formula & case & functional & remark & decadic logarithm of the rate constant for release of the gaseous product from the surface in s⁻¹ at 250 °C & log10 of the reaction probability per surface collision at 250 °C \\
\hline
amorphous SiO2 with 4.1 OH per nm² & reaction O-H* + HfCp(OMe)3 → O-Hf(C5H5)(OMe)2* + MeOH (HfCp(OMe)3 = (cyclopentadienyl)trimethoxohafnium) at a full inhibitor layer of acetic acid (bound by AcOH + OH* → C2H3O2* + H2O; 3.4 per nm²), less one molecule per cell,, 1.45 nm² cell, gas at 10 Pa & transition-state theory on r2SCAN+rVV10 & not checked against measurements; one patch of a glass that a learned potential made; the slab has a lower form; with estimated vibrations & 12.3 & -3.2 \\